amorphous SiBCN containing 8 atomic percent hydrogen (modeled as Si28B24N54C8H10), reaction Si-N + NH3 → Si-NH2 + H-N of one molecule with one Si-N bond, at one 1.74 Å bond picked as typical, with the attacked Si bonded to 4 N, and the leaving N to 1 B and 2 Si at angles of 116° and 121° to the bond, with the molecule beside it, before it reacts
functional: r²SCAN+rVV10
remark: the glass is a bond-switching model; other bonds change too
Bader charge on the attacked Si atom: 3.12 e
Bader charge q(N) of the leaving atom: -2.30 e
Bader charge of the nitrogen from the molecule: -1.37 e
net Bader charge on the transferring H: 0.47 e

organosilicate glass (SiCOH) with 25% of its bridges as Si-CH2-Si (Si32C16O48H32 model), reaction Si-C + HF → Si-F + H-C of one molecule with one Si-C bond, at one 1.85 Å bond picked as typical, with the attacked Si bonded to 2 O and 2 C, and the leaving C to 2 H and 2 Si at angles of 105°, 109° and 118° to the bond, with the molecule beside it, before it reacts
functional: r²SCAN+rVV10
remark: the glass is a bond-switching model
Bader charge on the attacked Si atom: 3.04 e
Bader charge q(C) of the leaving atom: -1.43 e
Bader charge of the fluorine from the molecule: -0.80 e
net Bader charge on the transferring H: 0.75 e

glassy phosphosilicate network of composition Si32P4O74 with 0.125 P atoms per Si, reaction Si-O + HBr → Si-Br + H-O of one molecule with one Si-O bond, at one 1.61 Å bond picked as typical, with the attacked Si bonded to 4 O, and the leaving O to 2 Si at an angle of 158° to the bond, with the molecule beside it, before it reacts
functional: r²SCAN+rVV10
remark: the glass is a bond-switching model
Bader charge on the attacked Si atom: 3.28 e
Bader charge q(O) of the leaving atom: -1.64 e
Bader charge of the bromine from the molecule: -0.23 e
net Bader charge on the transferring H: 0.24 e

hydrogenated amorphous silicon nitride (SiN:H) with 20% H (modelled as Si44N62H26), reaction Si-H + H2S → Si-SH + H2 of one molecule with one Si-H bond, at one 1.47 Å bond picked for a low transition state, with the attacked Si bonded to 1 H and 3 N, and the leaving H to 1 Si, in the product
functional: r²SCAN+rVV10
remark: the glass is a bond-switching model
Bader charge on the attacked Si atom: 2.93 e
Bader charge of the sulfur from the molecule: -0.64 e